RbH2ZnOI3 (Cc) by DFT (PBEsol) => computed electronic band gap 2.81 eV
PdAu2, thin film exposing the (001) face, ~12 Å thick, outermost Au replaced by Ag by r2SCAN+SOC => E_vac − E_F 4.19 eV
half-Heusler MnNiAs by SevenNet-0 (machine-learned potential) => shear modulus (VRH average) 27.85 GPa, E_VRH 75.64 GPa, stiffness matrix element C11 119.7 GPa, stiffness matrix element C12 73.24 GPa, stiffness matrix element C44 31.42 GPa, Poisson's ratio ν_H in the Hill approximation 0.358
ordered PbSe0.5S0.5 (P4/mmm) by r2SCAN+rVV10 => maximum zone-centre phonon frequency ω_max of the modelled cell 100.7 cm^-1
ordered Sn0.5Ge0.25Si0.25 (P3m1) by optB88-vdW (remark: doubtful) => density of electronic states g(E) within roughly 0.4 eV on either side of the Fermi level 0.136 states/eV per atom
Ti2CN (R-3m), neutral C vacancy, 28-atom cell, chemical potentials of the pure elements by DFT-LDA (remark: doubtful: it includes the strain energy of another functional's geometry) => formation enthalpy 0.86 eV
Hg2Zn3SeTe4 (Imm2) by DFT-LDA => lowest optical-branch frequency at the BZ center (negative for an imaginary mode) 14.59 cm^-1
ordered Sc0.5In0.5N (R-3m) by PET-OMAD-S (machine-learned potential) => bulk modulus B_0 178 GPa
ordered Hf0.5Ti0.5O2 (P-421m), Zr-for-Hf substitution, 1/4 substitution by DFT (PBEsol) => lattice parameter a 4.708 angstrom, length of lattice vector c 6.161 angstrom, average bond length at the dopant site (6 nearest neighbors) 2.083 angstrom, ΔV_atom/V_atom 0.403 %
HfSnO4 (P21/m) by PBE0@PBE => computed electronic band gap 4.98 eV
Ga4Al2As3P3 (P1) by MS2 (remark: doubtful: it includes the strain energy of another functional's geometry) => formation energy per atom -0.46 eV per atom
GaAlAsSb (Pm), Sn-for-Al substitution (site 2 of 4), 25% Sn doping by r2SCAN meta-GGA => computed width of the largest electronic gap close to E_F 0.359 eV, computed ε(lowest unoccupied) − ε(highest occupied) 0.000 eV